Computed values

CdMn3Se2Te2 (space group R3m), in the CdZn3Se2Te2 lattice by GGA-PBEsol → magnetic moment per atom 1.79 Bohr magnetons per atom